First-principles data

Formula; Space group; Case; Theory; Remark; Result
Rb4NiO4; #12; -; r2SCAN meta-GGA; -; largest single-site spin moment (m_max) 0.964 μB
Cr7S8; #12; -; HSE06 hybrid DFT; not the ground state; largest single-site spin moment (m_max) 3.286 μB
ScVTa2O8; #3; +1.5% biaxial strain in the (001) plane; SCAN+rVV10; -; largest single-site spin moment (m_max) 1.829 μB
HfZrVS6; #156; -; DFT (PBEsol); -; largest single-site spin moment (m_max) 1.411 μB
BaFeSbO6; #149; spins ferromagnetic; PBEsol+SOC; -; "largest single-site spin moment (m_max) 2.272 μB; largest magnitude of the atomic orbital moment μ_L 0.002 μB"
ZrTiVS6; #8; on the lattice of ZrTiVSe6; r2SCAN meta-GGA; -; largest single-site spin moment (m_max) 1.091 μB
Ba2MnZnO2SeS; #156; spins ferromagnetic; DFT (PBEsol); -; largest single-site spin moment (m_max) 4.199 μB
Cs4IrS4; #12; +1.5% uniaxial strain along [100]; HLE17; not the ground state; largest single-site spin moment (m_max) 1.439 μB